Computed values

formula, space group, case, theory, remark, result
a free-standing (010) film of 6 cation layers cut from monoclinic (P21/c) ZrO2, -, with 2 × (O replaced by 2 F) on each face per 27 Å² cell, r2SCAN on r2SCAN+rVV10 geometries, not checked against measurements, "surface energy (mean of both faces, relative to the crystal and free HF and H2O at 0 K) -1.21 J/m^2; energy measured from bulk monoclinic (P21/c) and reservoirs of free HF and H2O at 0 K -337.6 meV per cation; oxygen-to-fluorine substitution energy of the bare film per O replaced by 2 F (reactant HF, byproduct H2O, negative if favorable) -2.173 eV; magnitude of the vacuum potential step across the slab 0.00 eV"
tetragonal BaTiO3, P4mm, Zn on Ti's site, DD-RSH-CAM, the perfect host is probably unstable at 0 K; this charge state isn't settled, "closest zinc–oxygen distance, charge state +2 1.87 angstrom; off-center distance of the Zn dopant, charge state +2 0.75 angstrom; closest zinc–oxygen distance, charge state +1 1.87 angstrom; off-center distance of the Zn dopant, charge state +1 0.54 angstrom; closest zinc–oxygen distance, charge state -2 2.10 angstrom; off-center distance of the Zn dopant, charge state -2 0.01 angstrom"